Relaxed structures from a DFT study of interstitial H near the interface of SiO2 on 4H-SiC(11-20)

They can include metastable forms and reference structures, such as a clean host or a free molecule. Learned potentials proposed many of the starting structures, and made any amorphous part.

A periodic cell (C80H5O57Si106, charge -1), relaxed in r2SCAN:
248
Lattice="10.6618 0 0 0 10.0772 0 0.455 0.5969 26.1351" pbc="T T T"
C 8.084 2.121 0.53
Si 2.783 0.162 0.631
C 2.779 2.085 0.629
C 4.534 7.077 0.647
C 6.401 9.524 0.616
Si 8.103 0.217 0.715
Si 4.556 5.185 0.714
C 10.032 7.228 0.733
Si 6.327 7.628 0.656
Si 0.986 2.64 0.791
Si 6.31 2.73 0.77
C 0.914 4.537 0.787
C 6.323 4.602 0.817
Si 9.905 5.359 0.788
C 1.067 9.518 0.759
Si 1.155 7.674 0.891
Si 9 2.734 2.146
Si 0.11 0.174 2.227
Si 5.436 0.152 2.165
Si 3.678 2.673 2.201
C 3.673 4.556 2.237
C 7.257 7.111 2.212
Si 3.708 7.714 2.246
Si 9.033 7.775 2.231
C 3.664 9.618 2.194
C 8.999 9.662 2.227
C 5.444 2.042 2.256
C 0.093 2.057 2.272
C 9.014 4.625 2.269
Si 1.9 5.168 2.29
Si 7.236 5.228 2.31
C 1.972 7.037 2.367
C 2.785 2.06 3.748
C 8.12 2.09 3.723
C 6.35 9.617 3.721
Si 2.795 0.168 3.751
Si 8.119 0.197 3.761
Si 1.003 2.682 3.796
Si 6.34 2.683 3.785
C 1.01 4.563 3.815
C 6.342 4.574 3.811
Si 4.572 5.201 3.782
Si 9.904 5.215 3.807
C 4.606 7.1 3.766
C 9.909 7.117 3.775
Si 1.03 7.721 3.822
Si 6.373 7.734 3.762
C 1.021 9.61 3.758
Si 0.132 0.167 5.307
Si 5.463 0.166 5.287
C 0.124 2.058 5.314
C 5.461 2.059 5.313
Si 3.683 2.682 5.299
Si 9.013 2.693 5.296
C 3.687 4.573 5.314
C 9.017 4.58 5.328
Si 1.913 5.203 5.337
Si 7.241 5.207 5.337
C 1.922 7.098 5.337
C 7.253 7.104 5.301
Si 3.7 7.723 5.307
Si 9.023 7.734 5.315
C 3.688 9.611 5.286
C 9.012 9.625 5.294
Si 2.804 0.164 6.838
Si 8.132 0.171 6.843
C 2.8 2.059 6.832
C 8.129 2.065 6.837
Si 1.022 2.684 6.847
C 4.59 7.097 6.833
C 9.918 7.104 6.844
Si 6.364 7.725 6.843
C 1.026 9.611 6.837
C 6.357 9.613 6.824
Si 6.353 2.684 6.858
C 1.027 4.572 6.861
C 6.358 4.573 6.863
Si 4.583 5.202 6.857
Si 9.914 5.207 6.864
Si 1.034 7.724 6.865
C 5.472 2.059 8.387
C 10.8 2.059 8.365
Si 3.695 2.678 8.383
Si 9.025 2.685 8.392
C 3.7 4.568 8.388
C 9.03 4.574 8.391
Si 1.925 5.203 8.4
Si 7.254 5.204 8.402
C 1.93 7.097 8.384
C 7.259 7.099 8.371
Si 3.705 7.718 8.376
Si 9.033 7.727 8.387
C 3.697 9.606 8.367
C 9.024 9.617 8.373
Si 5.472 10.241 8.379
Si 10.803 10.244 8.382
C 2.816 2.051 9.907
C 8.132 2.064 9.93
Si 1.036 2.682 9.899
Si 6.361 2.681 9.942
C 1.043 4.572 9.927
C 6.372 4.57 9.934
Si 4.596 5.191 9.938
Si 9.927 5.204 9.93
C 4.604 7.086 9.891
C 9.933 7.102 9.912
Si 1.047 7.721 9.925
Si 6.377 7.721 9.914
C 1.032 9.609 9.91
C 6.362 9.609 9.908
Si 2.812 10.236 9.918
Si 8.136 10.247 9.922
C 10.781 2.066 11.389
C 1.947 7.092 11.443
C 7.289 7.098 11.435
Si 3.723 7.698 11.43
C 3.707 9.587 11.441
C 9.021 9.626 11.45
Si 10.801 10.25 11.449
C 5.499 2.058 11.48
Si 3.712 2.659 11.473
Si 9.025 2.689 11.484
C 3.712 4.545 11.469
C 9.044 4.578 11.461
Si 1.946 5.2 11.476
Si 7.261 5.197 11.481
Si 9.058 7.737 11.457
Si 5.47 10.248 11.458
C 2.758 2.008 12.907
Si 1.043 2.697 12.883
C 4.661 7.012 12.899
C 1.085 4.605 13.025
C 6.389 4.559 13.037
Si 4.591 5.118 13.045
Si 9.963 5.234 12.979
C 9.963 7.12 12.989
Si 1.087 7.73 12.998
Si 6.394 7.74 12.951
C 1.026 9.596 12.977
C 6.334 9.633 12.984
Si 2.786 10.224 12.972
Si 8.116 10.26 13.003
C 8.193 2.078 13.091
Si 6.363 2.667 13.085
C 0.297 2.054 14.433
Si 3.853 7.657 14.389
C 5.324 2.035 14.543
C 9.066 4.653 14.511
Si 7.299 5.302 14.508
C 2.066 7.181 14.522
C 7.284 7.173 14.49
Si 9.037 7.748 14.508
C 3.735 9.495 14.458
C 9.035 9.599 14.46
Si 10.762 10.25 14.478
Si 3.269 2.547 14.646
Si 9.204 2.78 14.568
C 3.694 4.469 14.637
Si 1.974 5.279 14.627
Si 5.448 10.24 14.577
O 1.465 2.455 15.222
H 8.551 9.975 15.37
O 4.754 7.25 15.725
O 5.665 2.715 15.777
O 9.732 7.024 15.842
O 3.082 9.449 15.797
O 0.596 9.498 15.848
O 6.198 9.454 15.832
O 0.918 5.064 15.863
O 6.417 5.065 15.861
Si 9.995 5.411 15.937
Si 6.287 7.808 15.947
Si 1.787 8.402 15.932
Si 5.016 4.225 15.982
H 3.454 2.142 16.066
O 8.698 2.405 16.094
O 9.461 4.7 17.294
O 1.652 7.589 17.32
Si 9.449 3.061 17.388
O 6.905 7.45 17.413
H 10.819 2.552 17.515
O 4.487 4.535 17.478
O 8.597 2.662 18.684
Si 1.736 7.747 18.914
Si 7.15 8.054 18.894
O 8.605 8.774 18.942
Si 4.572 4.183 19.031
O 3.312 8.005 19.188
O 5.869 9.012 19.184
O 3.795 2.821 19.317
O 0.635 8.866 19.339
O 6.101 4.012 19.526
O 3.713 10.415 19.566
O 1.435 6.413 19.797
Si 4.393 9.002 19.834
O 3.837 5.317 19.912
Si 9.828 9.229 19.913
O 9.673 0.729 20.126
O 7.182 6.983 20.105
Si 3.209 1.673 20.246
Si 9.017 2.18 20.15
O 1.609 1.851 20.303
O 10.097 3.176 20.834
Si 2.502 5.645 20.759
O 7.62 2.261 20.957
Si 6.729 3.612 20.962
Si 0.946 2.923 21.314
O 1.771 4.317 21.319
O 9.723 8.587 21.387
O 4.516 8.657 21.41
O 7.646 4.832 21.459
Si 7.158 6.355 21.591
O 3.66 1.671 21.799
O 5.54 3.403 22.017
O 3.004 6.558 22.015
O 5.657 6.424 22.195
Si 4.364 7.373 22.379
O 8.151 7.038 22.667
Si 4.852 2.152 22.75
O 1.008 2.299 22.823
Si 8.982 8.412 22.797
O 5.858 0.932 22.993
O 7.953 9.598 23.145
Si 7.149 0.681 23.926
O 4.351 7.904 23.902
O 8.043 2.034 23.956
O 10.12 8.308 23.953
O 10.014 3.775 24.056
O 4.337 2.685 24.167
Si 0.833 3.146 24.182
O 2.179 4.063 24.37
O 7.573 4.571 24.442
Si 8.62 3.31 24.76
Si 3.569 3.652 25.175
Si 3.936 8.355 25.381
Si 10.29 8.988 25.402
O 6.447 10.474 25.388
O 4.319 5.061 25.525
Si 7.753 5.8 25.512
O 7.433 7.421 25.456
O 0.958 9.961 25.528
O 3.848 9.993 25.49
O 9.138 10.122 25.529
O 0.737 2.459 25.65
H 5.999 2.896 25.734
O 9.363 5.655 25.684
O 2.45 7.742 25.707
H 1.891 5.527 26.048

A periodic cell (C80H5O57Si106, charge -1), relaxed in r2SCAN:
248
Lattice="10.6618 0 0 0 10.0772 0 0.455 0.5969 26.1351" pbc="T T T"
C 8.105 2.118 0.519
Si 2.806 0.159 0.615
C 2.826 2.082 0.58
C 6.42 9.523 0.612
Si 8.121 0.215 0.71
Si 4.572 5.192 0.716
C 4.552 7.082 0.654
C 10.05 7.226 0.736
Si 6.344 7.628 0.659
C 1.086 9.518 0.749
Si 1.022 2.638 0.764
Si 6.332 2.729 0.765
C 0.934 4.535 0.773
C 6.338 4.601 0.811
Si 9.921 5.357 0.781
Si 1.174 7.674 0.884
Si 9.022 2.734 2.134
Si 0.128 0.176 2.221
Si 5.45 0.155 2.16
Si 3.699 2.673 2.182
C 3.686 4.557 2.235
C 7.271 7.113 2.216
Si 3.72 7.717 2.247
Si 9.048 7.776 2.231
C 3.676 9.621 2.19
C 9.016 9.663 2.224
C 5.463 2.043 2.253
C 0.122 2.061 2.257
C 9.029 4.625 2.263
Si 1.912 5.167 2.285
Si 7.25 5.229 2.305
C 1.983 7.038 2.367
Si 2.803 0.172 3.747
C 2.796 2.065 3.735
C 8.136 2.094 3.714
C 6.359 9.621 3.721
Si 8.13 0.2 3.757
Si 1.014 2.685 3.793
Si 6.353 2.687 3.782
C 1.019 4.567 3.813
C 6.351 4.578 3.809
Si 4.579 5.204 3.781
Si 9.912 5.218 3.805
C 4.613 7.104 3.77
C 9.917 7.12 3.778
Si 1.038 7.724 3.822
Si 6.381 7.737 3.764
C 1.029 9.614 3.759
Si 0.136 0.173 5.309
Si 5.467 0.172 5.287
C 0.131 2.064 5.32
C 5.466 2.066 5.312
Si 3.687 2.688 5.293
Si 9.019 2.699 5.292
C 3.69 4.579 5.313
C 9.021 4.586 5.327
Si 1.915 5.208 5.339
Si 7.244 5.213 5.337
C 1.924 7.104 5.343
C 7.255 7.11 5.306
Si 3.702 7.729 5.309
Si 9.026 7.739 5.317
C 3.691 9.618 5.288
C 9.016 9.631 5.295
Si 2.802 0.173 6.84
Si 8.131 0.179 6.843
C 2.799 2.068 6.83
C 8.129 2.073 6.83
C 4.587 7.106 6.839
C 9.916 7.112 6.85
Si 6.362 7.734 6.847
C 1.023 9.621 6.846
C 6.354 9.622 6.829
Si 1.02 2.691 6.864
Si 6.352 2.692 6.859
C 1.025 4.58 6.867
C 6.356 4.582 6.864
Si 4.581 5.211 6.857
Si 9.912 5.215 6.865
Si 1.031 7.733 6.871
C 5.463 2.07 8.393
C 10.792 2.072 8.4
Si 3.685 2.69 8.38
Si 9.015 2.696 8.388
C 3.693 4.58 8.388
C 9.024 4.585 8.391
Si 1.917 5.212 8.408
Si 7.248 5.214 8.404
C 1.921 7.109 8.396
C 7.252 7.11 8.379
Si 3.697 7.731 8.381
Si 9.027 7.736 8.393
C 3.688 9.619 8.375
C 9.017 9.625 8.377
Si 5.464 10.252 8.384
Si 10.794 10.255 8.395
C 2.793 2.065 9.902
C 8.125 2.074 9.915
Si 6.35 2.692 9.95
C 1.031 4.583 9.939
C 6.362 4.582 9.936
Si 4.586 5.209 9.934
Si 9.917 5.215 9.934
C 4.592 7.104 9.9
C 9.924 7.111 9.92
Si 1.033 7.737 9.937
Si 6.368 7.735 9.923
C 1.016 9.628 9.931
C 6.348 9.624 9.92
Si 2.795 10.249 9.925
Si 8.128 10.257 9.926
Si 1.017 2.694 9.955
Si 3.674 2.685 11.446
C 7.28 7.111 11.444
Si 3.704 7.72 11.436
C 5.452 2.075 11.491
C 10.778 2.087 11.501
Si 9.005 2.696 11.476
C 3.696 4.569 11.462
C 9.036 4.587 11.459
Si 1.926 5.214 11.484
Si 7.26 5.211 11.479
C 1.928 7.111 11.46
Si 9.051 7.743 11.469
C 3.68 9.61 11.459
C 9.009 9.627 11.453
Si 5.447 10.262 11.471
Si 10.782 10.267 11.483
C 2.73 2.043 12.913
C 4.65 7.042 12.9
C 8.117 2.065 12.979
C 1.073 4.625 13.044
C 6.381 4.576 13.027
Si 4.603 5.162 13.012
Si 9.935 5.226 12.999
C 9.948 7.119 13.007
Si 6.387 7.748 12.964
Si 1.063 7.756 13.016
C 0.995 9.631 13.018
C 6.312 9.639 12.997
Si 2.762 10.243 13.001
Si 8.093 10.259 12.998
Si 0.999 2.724 13.073
Si 6.369 2.688 13.065
Si 3.571 2.595 14.44
Si 3.855 7.69 14.398
C 9.029 4.615 14.507
Si 7.292 5.29 14.518
C 2.074 7.216 14.524
C 7.256 7.159 14.506
Si 9.012 7.722 14.535
C 3.728 9.531 14.487
C 8.983 9.568 14.472
Si 10.682 10.242 14.534
C 5.357 2.047 14.573
C 10.713 2.054 14.606
Si 8.912 2.691 14.591
C 3.715 4.505 14.586
Si 1.989 5.334 14.582
Si 5.463 10.235 14.6
H 8.5 10.003 15.36
H 2.868 2.066 15.619
O 4.744 7.255 15.736
O 0.952 5.089 15.802
O 3.063 9.473 15.815
O 8.198 2.202 15.878
O 0.487 2.438 15.949
O 5.399 2.692 15.896
O 6.404 5.018 15.865
Si 9.994 5.337 15.917
O 9.697 6.955 15.86
O 0.562 9.471 15.874
O 6.186 9.451 15.854
Si 4.968 4.288 15.994
Si 6.284 7.808 15.971
Si 1.779 8.409 15.956
Si 10.55 3.068 17.343
O 9.698 4.495 17.266
O 1.659 7.6 17.345
O 4.327 4.618 17.433
O 6.914 7.452 17.433
H 1.145 3.363 18.046
O 9.696 2.087 18.311
Si 1.725 7.782 18.942
Si 7.158 8.092 18.908
Si 4.534 4.274 18.985
O 8.612 8.815 18.962
O 3.302 8.029 19.221
O 5.861 9.039 19.154
O 3.963 2.817 19.307
O 6.098 4.316 19.362
O 0.631 8.91 19.356
O 3.733 10.425 19.634
O 1.391 6.466 19.841
Si 9.301 2.095 19.856
O 3.744 5.322 19.907
Si 4.411 9.006 19.854
Si 9.825 9.192 19.985
O 7.751 2.432 20.14
O 7.177 7.064 20.153
Si 3.293 1.728 20.259
O 1.696 1.927 20.285
O 9.642 0.639 20.441
Si 6.874 3.678 20.63
O 10.147 3.17 20.737
Si 2.452 5.685 20.794
Si 0.969 2.948 21.303
O 7.738 4.845 21.328
O 1.735 4.37 21.387
O 9.725 8.39 21.384
O 4.593 8.619 21.416
Si 7.169 6.327 21.589
O 5.81 3.235 21.747
O 3.715 1.774 21.818
O 3.006 6.584 22.035
O 5.654 6.33 22.18
Si 4.403 7.34 22.384
Si 5.005 2.204 22.665
O 8.106 6.987 22.735
O 1.001 2.287 22.797
Si 8.987 8.34 22.808
O 5.904 0.917 22.987
O 7.993 9.568 23.134
Si 7.197 0.657 23.918
O 8.083 2.021 23.928
O 4.407 7.878 23.908
O 4.546 2.9 24.041
O 10.13 8.271 23.965
O 10.044 3.78 24.055
Si 0.859 3.13 24.162
O 2.228 4.016 24.337
O 7.593 4.56 24.434
Si 8.646 3.302 24.743
Si 3.643 3.665 25.118
Si 3.964 8.347 25.375
Si 10.304 8.977 25.4
O 6.478 10.471 25.379
O 4.319 5.096 25.53
Si 7.768 5.796 25.5
O 7.448 7.42 25.462
O 0.971 9.953 25.521
O 3.873 9.987 25.476
O 9.153 10.114 25.524
O 0.762 2.451 25.635
H 6.019 2.886 25.736
O 9.378 5.657 25.678
O 2.474 7.742 25.702
H 1.916 5.529 26.038

A periodic cell (C80H5O57Si106, net moment 1 μB), relaxed in r2SCAN:
248
Lattice="10.6618 0 0 0 10.0772 0 0.455 0.5969 26.1351" pbc="T T T"
C 8.103 2.118 0.519
Si 2.805 0.16 0.618
C 2.824 2.083 0.584
C 6.419 9.524 0.612
Si 8.12 0.216 0.709
Si 4.572 5.194 0.718
C 4.552 7.083 0.658
C 10.05 7.226 0.737
Si 6.343 7.628 0.659
Si 1.02 2.638 0.767
Si 6.33 2.729 0.766
C 0.933 4.535 0.775
C 6.337 4.601 0.812
Si 9.921 5.357 0.78
C 1.086 9.518 0.753
Si 1.175 7.674 0.884
Si 9.021 2.734 2.134
Si 0.126 0.176 2.221
Si 5.448 0.154 2.159
Si 3.698 2.673 2.183
C 3.685 4.557 2.237
C 7.27 7.112 2.218
Si 3.719 7.717 2.248
Si 9.047 7.775 2.23
C 3.675 9.621 2.192
C 9.014 9.663 2.225
C 5.462 2.042 2.255
C 0.12 2.06 2.26
C 9.027 4.625 2.264
Si 1.911 5.167 2.285
Si 7.249 5.228 2.304
C 1.983 7.037 2.369
Si 2.801 0.171 3.746
C 2.794 2.063 3.738
C 8.134 2.092 3.718
C 6.357 9.62 3.722
Si 8.128 0.199 3.756
Si 1.013 2.684 3.792
Si 6.351 2.686 3.78
C 1.017 4.566 3.815
C 6.35 4.576 3.81
Si 4.578 5.203 3.78
Si 9.91 5.217 3.803
C 4.612 7.103 3.773
C 9.915 7.119 3.781
Si 1.036 7.723 3.821
Si 6.38 7.736 3.762
C 1.028 9.613 3.762
Si 0.134 0.171 5.307
Si 5.465 0.17 5.283
C 0.129 2.062 5.324
C 5.464 2.063 5.314
Si 3.685 2.686 5.291
Si 9.017 2.696 5.29
C 3.688 4.577 5.316
C 9.019 4.583 5.329
Si 1.914 5.206 5.337
Si 7.243 5.211 5.334
C 1.922 7.102 5.346
C 7.253 7.108 5.308
Si 3.7 7.727 5.308
Si 9.024 7.737 5.315
C 3.689 9.616 5.29
C 9.014 9.628 5.298
Si 2.8 0.17 6.836
Si 8.129 0.175 6.84
C 2.796 2.064 6.833
C 8.127 2.07 6.836
C 4.585 7.103 6.842
Si 6.36 7.73 6.843
C 1.021 9.618 6.849
C 6.352 9.618 6.831
Si 1.018 2.689 6.862
Si 6.35 2.689 6.854
C 1.024 4.577 6.871
C 6.354 4.578 6.865
Si 4.58 5.208 6.854
Si 9.911 5.212 6.861
C 9.914 7.109 6.853
Si 1.03 7.73 6.869
C 5.46 2.065 8.394
C 10.789 2.067 8.406
Si 3.682 2.687 8.377
Si 9.014 2.692 8.385
C 3.691 4.576 8.391
C 9.022 4.58 8.393
Si 1.916 5.209 8.405
Si 7.246 5.21 8.397
C 1.92 7.105 8.4
C 7.251 7.106 8.381
Si 3.696 7.726 8.377
Si 9.025 7.732 8.388
C 3.685 9.615 8.377
C 9.015 9.621 8.381
Si 5.462 10.248 8.378
Si 10.792 10.251 8.391
C 2.789 2.059 9.906
C 8.121 2.067 9.925
Si 6.345 2.688 9.94
C 1.03 4.578 9.946
C 6.36 4.577 9.937
Si 4.585 5.205 9.929
Si 9.917 5.211 9.925
C 4.591 7.099 9.903
C 9.922 7.106 9.923
Si 1.032 7.731 9.935
Si 6.366 7.729 9.916
C 1.013 9.623 9.934
C 6.346 9.619 9.92
Si 2.792 10.244 9.919
Si 8.124 10.249 9.92
Si 1.014 2.691 9.952
Si 3.668 2.681 11.44
C 7.279 7.106 11.446
Si 3.704 7.714 11.434
C 5.445 2.068 11.485
C 10.774 2.082 11.515
Si 9.003 2.693 11.465
C 3.696 4.563 11.466
C 9.035 4.581 11.46
Si 1.93 5.211 11.482
Si 7.257 5.208 11.468
C 1.929 7.105 11.464
Si 9.05 7.737 11.463
C 3.678 9.604 11.459
C 9.007 9.623 11.458
Si 5.443 10.252 11.46
Si 10.783 10.259 11.478
C 2.736 2.035 12.921
C 4.649 7.037 12.906
C 8.084 2.049 12.998
Si 6.33 2.689 13.044
C 6.378 4.571 13.024
Si 4.597 5.16 13.011
Si 9.95 5.232 12.976
C 9.953 7.115 13.008
Si 1.073 7.744 13.018
Si 6.384 7.739 12.959
C 0.998 9.621 13.015
C 6.305 9.63 12.993
Si 2.765 10.233 12.995
Si 8.084 10.228 12.992
Si 1.018 2.726 13.068
C 1.081 4.623 13.056
Si 3.567 2.594 14.446
Si 8.972 2.732 14.447
Si 3.857 7.679 14.406
C 9.036 4.612 14.484
Si 7.286 5.3 14.503
C 2.074 7.206 14.539
C 7.261 7.16 14.506
Si 9.02 7.703 14.534
C 3.721 9.521 14.487
C 8.987 9.559 14.473
Si 10.696 10.217 14.519
C 5.355 2.039 14.573
C 10.716 2.037 14.592
C 3.724 4.498 14.598
Si 1.991 5.326 14.608
Si 5.449 10.22 14.589
H 8.495 9.937 15.378
H 2.866 2.08 15.64
O 4.758 7.259 15.742
O 0.959 5.055 15.836
O 3.06 9.474 15.814
O 6.199 9.462 15.845
O 5.467 2.692 15.889
O 6.435 5.004 15.867
Si 10.013 5.313 15.924
O 9.7 6.924 15.86
O 0.558 9.463 15.871
O 8.442 2.34 15.967
O 0.328 2.436 16
Si 4.986 4.285 15.999
Si 6.295 7.814 15.98
Si 1.783 8.404 15.969
Si 9.671 2.805 16.95
O 9.593 4.425 17.228
O 4.356 4.618 17.436
O 6.944 7.472 17.433
O 1.658 7.601 17.355
H 2.013 1.187 17.583
O 9.664 2.06 18.348
Si 7.173 8.107 18.921
Si 4.553 4.286 18.997
Si 1.734 7.795 18.955
O 8.616 8.859 18.973
O 5.869 9.044 19.148
O 3.309 8.053 19.218
O 3.973 2.833 19.305
O 6.122 4.309 19.361
O 0.634 8.919 19.358
O 3.759 10.445 19.64
O 1.407 6.475 19.845
Si 9.311 2.105 19.921
O 3.765 5.346 19.903
Si 4.422 9.02 19.863
Si 9.837 9.201 20.006
O 7.76 2.437 20.17
O 7.203 7.069 20.154
Si 3.3 1.744 20.258
O 1.703 1.961 20.264
O 9.684 0.653 20.474
O 10.17 3.202 20.734
Si 6.874 3.687 20.655
Si 2.473 5.702 20.801
Si 0.992 2.968 21.31
O 7.746 4.852 21.337
O 1.763 4.385 21.389
O 9.727 8.389 21.39
O 4.609 8.632 21.419
Si 7.181 6.337 21.597
O 3.707 1.791 21.819
O 5.799 3.246 21.755
O 3.02 6.604 22.037
O 5.663 6.341 22.173
Si 4.418 7.355 22.392
Si 4.999 2.207 22.675
O 8.115 6.991 22.744
O 1.008 2.296 22.793
Si 8.991 8.345 22.82
O 5.903 0.922 22.982
O 7.994 9.574 23.129
Si 7.195 0.66 23.919
O 8.08 2.025 23.925
O 4.421 7.887 23.914
O 4.544 2.9 24.049
O 10.137 8.276 23.967
O 10.043 3.776 24.051
Si 0.859 3.132 24.166
O 2.227 4.019 24.339
O 7.592 4.561 24.433
Si 8.644 3.303 24.744
Si 3.64 3.669 25.125
Si 3.966 8.351 25.38
Si 10.305 8.98 25.405
O 6.477 10.471 25.378
O 4.317 5.099 25.531
Si 7.768 5.796 25.501
O 7.449 7.421 25.463
O 0.972 9.956 25.525
O 3.874 9.991 25.479
O 9.152 10.116 25.523
O 0.76 2.452 25.637
H 6.016 2.884 25.739
O 9.377 5.655 25.678
O 2.477 7.744 25.702
H 1.915 5.529 26.04

A periodic cell (C80H5O57Si106, net moment 1 μB), relaxed in r2SCAN:
248
Lattice="10.6618 0 0 0 10.0772 0 0.455 0.5969 26.1351" pbc="T T T"
C 8.095 2.121 0.507
Si 2.798 0.162 0.622
C 2.814 2.089 0.586
C 6.406 9.53 0.605
Si 8.111 0.215 0.707
Si 4.566 5.2 0.722
C 4.543 7.085 0.652
C 10.04 7.231 0.729
Si 6.333 7.636 0.66
C 1.078 9.525 0.741
Si 1.017 2.649 0.794
Si 6.319 2.731 0.771
C 0.927 4.541 0.77
C 6.33 4.603 0.808
Si 9.913 5.361 0.781
Si 1.167 7.679 0.884
Si 9.017 2.74 2.138
Si 5.439 0.148 2.154
Si 0.126 0.18 2.22
Si 3.693 2.679 2.193
C 3.678 4.561 2.232
C 7.262 7.116 2.207
Si 9.036 7.781 2.232
C 3.667 9.625 2.183
C 9.009 9.668 2.213
C 5.457 2.043 2.252
C 0.113 2.063 2.265
C 9.022 4.629 2.257
Si 1.905 5.174 2.289
Si 7.244 5.235 2.306
Si 3.717 7.727 2.252
C 1.974 7.043 2.362
Si 2.794 0.175 3.74
C 2.791 2.068 3.738
C 8.131 2.098 3.711
C 6.35 9.628 3.716
Si 8.119 0.205 3.758
Si 1.01 2.69 3.799
Si 6.348 2.692 3.781
C 1.011 4.571 3.812
C 6.345 4.582 3.804
Si 4.573 5.212 3.78
Si 9.904 5.224 3.802
C 4.602 7.109 3.77
C 9.904 7.124 3.773
Si 1.026 7.732 3.823
Si 6.368 7.747 3.753
C 1.021 9.619 3.754
Si 0.129 0.171 5.304
Si 5.464 0.18 5.283
C 0.126 2.066 5.324
C 5.462 2.071 5.31
Si 3.685 2.693 5.292
Si 9.015 2.703 5.289
C 3.686 4.582 5.311
C 9.014 4.59 5.324
Si 1.911 5.215 5.336
Si 7.238 5.221 5.33
C 1.914 7.108 5.34
C 7.243 7.117 5.299
Si 3.69 7.736 5.304
Si 9.016 7.747 5.311
C 3.685 9.624 5.286
C 9.01 9.635 5.29
Si 2.798 0.178 6.836
Si 8.123 0.181 6.831
C 2.795 2.072 6.831
C 8.124 2.076 6.832
Si 4.576 5.219 6.849
C 4.577 7.112 6.835
C 9.905 7.117 6.847
Si 6.352 7.742 6.839
C 1.018 9.627 6.846
C 6.348 9.627 6.826
Si 1.018 2.697 6.861
Si 6.348 2.697 6.851
C 1.022 4.585 6.866
C 6.35 4.586 6.861
Si 9.909 5.221 6.855
Si 1.02 7.741 6.859
C 5.458 2.072 8.391
C 10.788 2.077 8.404
Si 3.681 2.696 8.373
Si 9.013 2.701 8.377
C 3.688 4.585 8.387
C 9.021 4.589 8.386
Si 1.913 5.219 8.398
Si 7.245 5.221 8.39
C 1.912 7.115 8.393
C 7.244 7.114 8.374
Si 3.69 7.739 8.371
Si 9.017 7.743 8.379
C 3.682 9.624 8.375
C 9.012 9.63 8.377
Si 5.457 10.252 8.371
Si 10.791 10.262 8.389
C 2.787 2.068 9.906
C 8.12 2.077 9.92
Si 1.014 2.701 9.946
Si 6.343 2.698 9.931
C 1.028 4.588 9.942
C 6.361 4.587 9.931
Si 4.584 5.215 9.919
Si 9.915 5.223 9.914
C 4.585 7.108 9.898
C 9.917 7.116 9.915
Si 1.029 7.743 9.925
Si 6.359 7.742 9.903
C 1.012 9.632 9.931
C 6.344 9.63 9.919
Si 2.79 10.25 9.912
Si 8.123 10.259 9.914
Si 3.668 2.691 11.431
C 7.276 7.116 11.436
Si 3.699 7.727 11.422
Si 9.046 7.75 11.45
C 5.443 2.078 11.482
C 10.773 2.091 11.515
Si 9.003 2.703 11.453
C 3.696 4.573 11.46
C 9.034 4.591 11.453
Si 1.93 5.223 11.473
Si 7.257 5.22 11.455
C 1.925 7.115 11.458
C 3.676 9.615 11.461
C 9.006 9.635 11.454
Si 5.441 10.264 11.457
Si 10.781 10.268 11.469
C 2.734 2.046 12.919
C 4.648 7.049 12.9
Si 6.386 7.753 12.942
C 8.08 2.058 12.988
Si 6.327 2.698 13.033
C 6.378 4.582 13.02
Si 4.597 5.173 12.995
Si 9.951 5.244 12.96
C 9.951 7.126 13
Si 1.07 7.758 13.001
C 0.999 9.633 13.017
C 6.308 9.64 12.994
Si 2.768 10.244 12.993
Si 8.085 10.236 12.983
Si 1.017 2.737 13.062
C 1.082 4.634 13.052
Si 3.566 2.604 14.436
Si 8.967 2.746 14.422
Si 3.86 7.692 14.396
C 9.039 4.626 14.476
Si 7.288 5.314 14.488
C 2.074 7.217 14.53
C 7.263 7.172 14.496
Si 9.02 7.719 14.516
C 3.723 9.534 14.49
C 8.988 9.573 14.474
Si 10.697 10.23 14.514
C 5.354 2.048 14.565
C 10.71 2.048 14.594
C 3.725 4.511 14.59
Si 1.99 5.336 14.592
Si 5.45 10.233 14.576
H 8.494 9.948 15.377
H 2.87 2.104 15.64
O 4.762 7.27 15.743
O 0.962 5.069 15.834
O 3.064 9.479 15.83
O 6.197 9.479 15.849
O 8.415 2.37 15.948
O 5.473 2.705 15.887
O 6.442 5.023 15.865
Si 10.016 5.336 15.901
O 9.702 6.945 15.855
Si 1.78 8.417 15.94
O 0.561 9.484 15.881
O 0.311 2.44 16.018
Si 4.996 4.297 15.964
Si 6.3 7.832 15.954
Si 9.639 2.845 16.915
O 9.589 4.457 17.221
O 1.649 7.604 17.337
O 4.373 4.619 17.422
O 6.963 7.502 17.42
O 9.584 2.107 18.331
Si 1.784 7.768 18.916
Si 7.212 8.109 18.899
Si 4.588 4.281 18.96
O 8.648 8.896 18.987
O 3.355 8.058 19.172
O 5.924 9.058 19.187
O 3.814 2.906 19.314
O 6.149 4.121 19.316
O 0.714 8.912 19.397
O 3.801 10.447 19.594
O 1.487 6.44 19.809
Si 4.462 9.002 19.849
Si 9.313 2.115 19.902
O 3.911 5.395 19.896
Si 9.885 9.188 19.996
H 1.116 1.054 20.136
O 7.253 7.04 20.107
Si 3.409 1.724 20.268
O 1.695 1.832 20.308
O 7.79 2.349 20.32
O 9.916 0.694 20.387
O 10.219 3.228 20.669
Si 6.869 3.629 20.682
Si 2.581 5.698 20.755
O 1.914 4.297 21.248
O 7.724 4.83 21.31
Si 0.976 3.023 21.36
O 9.753 8.442 21.398
O 4.57 8.645 21.413
Si 7.202 6.336 21.567
O 5.741 3.242 21.743
O 3.699 1.768 21.829
O 3.05 6.572 22.029
O 5.687 6.379 22.141
Si 4.429 7.365 22.405
Si 4.997 2.2 22.715
O 8.157 6.983 22.69
O 1.009 2.321 22.793
Si 8.996 8.355 22.827
O 5.914 0.923 22.966
O 7.988 9.58 23.09
Si 7.21 0.663 23.923
O 8.078 2.04 23.895
O 4.415 7.896 23.911
O 10.033 3.769 24.023
O 10.136 8.284 23.964
O 4.513 2.898 24.053
Si 0.849 3.152 24.205
O 2.224 4.023 24.316
O 7.591 4.573 24.417
Si 8.631 3.31 24.754
Si 3.627 3.678 25.152
O 7.44 7.422 25.447
Si 3.958 8.359 25.392
Si 10.293 8.989 25.414
O 6.475 10.479 25.358
O 4.313 5.108 25.519
Si 7.761 5.799 25.509
O 0.953 9.969 25.508
O 3.864 9.999 25.464
O 9.127 10.121 25.497
O 0.75 2.464 25.651
H 6.01 2.899 25.733
O 9.375 5.647 25.669
O 2.464 7.752 25.689
H 1.915 5.538 26.04
